First-principles data

When Pt2Cu2Mn (space group R-3m) is calculated with r2SCAN+rVV10 (remark: not the ground state), the theoretical bandgap is 0.0 eV.